DFT results

Calculations on monoclinic ErAc2ScO6 in P2_1/c with r²SCAN shifted to the HSE06 gap yield a static refractive index n(0) of 2.00, an electronic part of the relative permittivity (εel) of 4.00, a real refractive index (589 nm) of 2.03, a long-wavelength Δn of 0.023, a birefringence (λ = 589 nm) of 0.025 and a V-number of 46.